Computed values

1. trigonal PtTaTe3 in P3, No. 143: r2SCAN+rVV10 mean atomic volume 26.0 Å³ per atom
2. Ba4Zn3Fe2Si3O16 in P21: r2SCAN meta-GGA density 4.81 g/cm^3, energy relative to competing phases 12 meV atom⁻¹, cohesive energy 5.54 eV/atom
3. rhombohedral NiBiO3 in R3, No. 146, start: r²SCAN: DFT (r2SCAN) starting DFT (r2SCAN) gap for G0W0 0.82 eV
4. monoclinic TcMnO3 in C2/c, No. 15: r2SCAN+U bulk modulus K 163 GPa
5. orthorhombic Mn3B in Pnma, No. 62: r2SCAN meta-GGA rigidity modulus 114 GPa, elastic modulus 251 GPa
6. monoclinic LaSi3As5 in P2_1, No. 4: r2SCAN+rVV10 ΔH_f -0.45 eV/atom
7. rhombohedral RhMnBiSe4 in R3m, No. 160: r2SCAN+rVV10 magnetization M 0.00 μB per atom
8. ScHf7NiPd9Sn8 in R3m, double counting: fixed, bands: r2scan, kelvin: 600: r2SCAN+DMFT at 600 K with a fixed double counting, paramagnetic gap in the paramagnetic DMFT spectral function 0.0 eV, DMFT mass renormalization 1.06, γ_DMFT per f.u. 23.8 mJ/(mol K²), largest long-lived local moment along one axis in paramagnetic DMFT 0.14 Bohr magnetons, largest unscreened (instantaneous) local moment along one axis within DMFT 0.91 Bohr magnetons